Computed values

Calculations on Mg₂Mn₉ZnO₁₆ (#5) with PBE+U yield a maximum local spin moment of 4.550 μ_B.
With vdW-DF-C09, we obtain for CsVAs₂Te₇ (#5) a maximum local spin moment of 2.032 μ_B.
With PBE, we obtain for a 2D sheet of CrSiTe₃ (biaxial strain ε_∥ = +2%) a maximum local spin moment of 3.098 μ_B, an elastic strain energy of 7.167 meV atom⁻¹ and a mean in-plane stress (σ_xx + σ_yy)/2 (negative in compression) of 1.390 N/m.
With PBE+U, we obtain for Mg₃CrO₄F (#140) a maximum local spin moment of 2.790 μ_B.
With PBE, we obtain for Hf₁₁VO₂₄ (#25) a maximum local spin moment of 0.741 μ_B.
Calculations on MnCu2As (I41/amd) with PBE yield a maximum local spin moment of 3.380 μ_B.
With HSEsol, we obtain for RbYCr2O6 (P4/mmm) a maximum local spin moment of 1.802 μ_B.
With RPBE, we obtain for TiBiAl2O6 (R3) (+4.5% shear strain between [11-20] and [1-100]) a maximum local spin moment of 0.755 μ_B.
With r2SCAN, we obtain for V4Mn2Fe3O18 (P-1) a maximum local spin moment of 4.080 μ_B.
With r2SCAN, we obtain for PbMnS3 (P63mc) a maximum local spin moment of 3.075 μ_B.
With r²SCAN+rVV10, we obtain for TiV2RuO6 (R3) a maximum local spin moment of 1.882 μ_B.
Calculations on Ti₂NiAl₃ (#194) with PBE yield a maximum local spin moment of 0.000 μ_B.
With PBE, we obtain for HfV3S4O4 (Cmmm) (on the lattice of HfW3S4O4) (remark: doubtful) a maximum local spin moment of 1.188 μ_B.
Calculations on Cd₂MnSn₂ (#74) with PBE yield a maximum local spin moment of 3.390 μ_B.
Calculations on a sheet of CrSbS3 (+2.4% biaxial strain in its plane) with HSE03 yield a maximum local spin moment of 3.289 μ_B.
Calculations on CdMnO₂ (#12) (+1.6% [100] uniaxial strain) with r2SCAN yield a maximum local spin moment of 4.471 μ_B.